Q: What does PBEsol ΔSCF on r2SCAN+rVV10 geometries give for a surface Hf atom (bonded to 5 O and F, and to Cl of the adsorbate; 3.3 Å below the adsorbate-free surface's top heavy atom) beside intact adsorbed BCl3 on a-HfO2 with F coverage of 6.7 nm⁻² (θ = 0.84 nm⁻²) (remark: its lab check passed, but had no case like this; one small patch, and a learned potential made the glass; the surface is metastable, as it has a lower form; its calibration, in a metal, may not carry over; less sure for a transition metal in a compound)?
A: The Hf 4f7/2 BE (vs. E_vac of the adsorbate-free surface, one-point calibration to experiment) is 22.32 eV.